With ωB97M-V//r2SCAN+rVV10, we obtain for the etch step (*O)3SiF + HF(g) + H2O(g) → (*O)2SiF2 + *OH + H2O(g) (HF breaking the Si-O back bond, with H2O as the proton's relay) on α-cristobalite SiO2(101) with a single-silanol density of 4.9 × 10^14 cm⁻² (simulation cell with a 1.63 nm² cross-section parallel to the surface) (remark: not checked against measurements; a better way to the gas may need less) an E_des(product) of 0.51 eV.